DFT results

crystal & space group & theory & formation energy [eV per atom] \\
\hline
Co$_4$PtGe & Amm2 & r²SCAN & -0.02 \\
SmYV2O6 & P21/m & r²SCAN & -3.29 \\
Li$_2$Pb$_2$TeSe$_2$ & R$\bar{3}$m & r2SCAN+rVV10 & -0.91 \\
Hf$_4$O$_5$ & I4/m & r²SCAN & -2.67 \\
Na13Nb4O17 & P-1 & r²SCAN & -2.34 \\
SrCaMn$_2$O$_6$ & Pmn2$_1$ & HSE06 & -2.26 \\
Ti4Pb2C3 & R-3m & r²SCAN & -0.69 \\
Hf3N4 & P2/c & r²SCAN & -1.79 \\
K$_2$PbSi$_3$O$_9$ & P6$_3$/m & r²SCAN & -2.48 \\
BaThS$_3$ & Cmcm & r²SCAN & -2.37 \\
AgGa$_2$Te$_4$ & R$\bar{3}$m & r2SCAN+rVV10 & -0.24 \\
Na8TiSb4 & Fd-3m & r2SCANh & -0.62 \\
Fe$_6$AlGe & P4/mmm & r²SCAN & -0.13 \\
KLi$_{11}$Au$_6$Sn$_6$ & P$\bar{3}$m1 & r2SCAN+rVV10 & -0.47 \\
Cs$_8$As$_2$Se$_9$ & P$\bar{1}$ & HSE06+D3 & -1.03 \\
1T-chromium diselenide & - & r²SCAN & -0.64 \\
Ag$_{16}$PbMg$_7$Ge$_8$Se$_{32}$ & P1 & HSEsol & -0.52 \\
BaSrAlTaO$_6$ & F$\bar{4}$3m & HSEsol & -3.25 \\
HfPd$_3$ & P6$_3$/mmc & r²SCAN & -0.85 \\
Ta4SeS & P4mm & r2SCAN+rVV10 & -0.61 \\
Ba4TiBi4 & P-421c & r2SCAN+rVV10 & -0.84 \\
BiWSbO6 & Pca21 & r²SCAN & -1.83 \\
FeTi$_5$Sn$_2$O$_{16}$ & C2/m & r2SCAN+U & -2.68 \\
La3BiO2S4 & P21/m & r2SCAN+rVV10 & -2.44 \\